First-principles data

La₂Pt₄Ga₃Sb (space group P4̄m2) / r²SCAN / average Bader charge of La: 1.68 e / average Bader charge of Pt: -1.26 e / average Bader charge of Ga: 0.46 e / average Bader charge of Sb: 0.31 e
Ce2FeIr3Si4 (space group P-4m2) / r²SCAN / average Bader charge of Ce: 1.57 e / average Bader charge of Fe: -0.15 e / average Bader charge of Ir: -1.68 e / average Bader charge of Si: 0.51 e
K3Zn4F12 (space group Im-3m) / r²SCAN / average Bader charge of K: 0.90 e / average Bader charge of Zn: 1.60 e / average Bader charge of F: -0.76 e
Rb₃PuF₇ (space group Cm) / r²SCAN+U / average Bader charge of Rb: 0.91 e / average Bader charge of Pu: 2.76 e / average Bader charge of F: -0.79 e
ScZrGe₄ (space group Amm2) / r²SCAN / average Bader charge of Sc: 1.50 e / average Bader charge of Zr: 1.48 e / average Bader charge of Ge: -0.75 e
YCoGa₃Ge (space group I4mm) / r²SCAN / average Bader charge of Y: 1.62 e / average Bader charge of Co: -0.68 e / average Bader charge of Ga: 0.00 e / average Bader charge of Ge: -0.94 e
Sc3Ge5 (space group Fdd2) / r²SCAN / average Bader charge of Sc: 1.51 e / average Bader charge of Ge: -0.90 e
YNpAs₂ (space group P4/mmm) / r²SCAN / average Bader charge of Y: 1.82 e / average Bader charge of Np: 1.60 e / average Bader charge of As: -1.71 e
Y₂PdZn₄Ga₃ (space group P4̄m2) / r²SCAN / average Bader charge of Y: 1.70 e / average Bader charge of Pd: -0.88 e / average Bader charge of Zn: -0.25 e / average Bader charge of Ga: -0.51 e
Sc₃InB₄ (space group Pmmm) / r²SCAN / average Bader charge of Sc: 1.53 e / average Bader charge of In: -0.79 e / average Bader charge of B: -0.95 e
TlMgPS₄ (space group P2₁/m) / r²SCAN / average Bader charge of Tl: 0.71 e / average Bader charge of Mg: 1.72 e / average Bader charge of P: 1.60 e / average Bader charge of S: -1.01 e
YAs₃S₆ (space group P2₁/m) / r²SCAN+rVV10 / average Bader charge of Y: 1.99 e / average Bader charge of As: 0.92 e / average Bader charge of S: -0.79 e